crystal	symmetry	system	theory	remark	result
orthorhombic ordered PtGe0.5Si0.5 (100) surface	Pmn21	film thickness 5.5 Å	SevenNet-0 (machine-learned potential)	-	γ_surf 0.92 J/m^2
orthorhombic lanthanum lutetium oxide (001) surface	-	film thickness 5.8 Å	GGA-PBE	-	CBM depth below vacuum 2.23 eV
BaSrPb2O6	Imm2	-	r²SCAN	doubtful: the cell and its end members may not have kept one structure	energy of mixing ΔE_mix (reference states: BaPbO3 and SrPbO3, both in space group Imma) 5.148 meV per atom
CuAl2	Cmmm	(010) surface, 17.4 Å film	GGA-PBEsol	-	DOS within ~0.2 eV of EF 0.343 states/eV per atom
Ta2O5	Cmmm	(010) surface, 13.1 Å film	GGA-PBE	-	γ_surf 0.61 J/m^2
rhombohedral ordered Cs0.5K0.5Br (11-20) surface	R-3m	film thickness 7.5 Å	PW91	-	IP 5.28 eV
monoclinic GeSi5C5Sn	Cm	neutral silicon-site vacancy (V_Si) (site 2 of 5), simulation box of 36 atoms	GGA-PBE	doubtful	DOS within ~0.4 eV of EF 0.201 states/eV per atom
Ba2RuSnO6	Fm-3m	-	HSE	-	magnetization M 0.21 μ_B/atom